DFT results

1. hydroxylated monoclinic HfO2(-111), with 2.3 terminal OH, 2.3 bridging OH and 2.3 H2O per nm², reaction O-H* + SiH3(NiPr2) → O-SiH3* + HNiPr2 (first ligand exchange), 1.31 nm² cell: ωB97M-V//r2SCAN+rVV10 (remark: r2SCAN+rVV10 missed its lab check on barriers; a higher saddle may lie on the way; the by-product is still bonded; the path ends above the lowest product, and the step's own rise may be far lower) E_a,overall incl. desorption (largest energy increase from any state to a later one) 1.01 eV
2. siloxane-bridged bare (0001) termination of α-quartz SiO2, C atom (in C2H6N; bonded to 3 H and N; one of 2 alike) of the adsorbed product of the step SiMe3(NMe2) → SiMe3* + NMe2*, coverage 0.70 per nm²: HSE06 ΔSCF on r2SCAN+rVV10 geometries (remark: not checked against measurements; the product may have lower forms) C 1s core-level shift (CLS) from the C site with 3 H and one N as nearest neighbors in an isolated DMATMS molecule -0.07 eV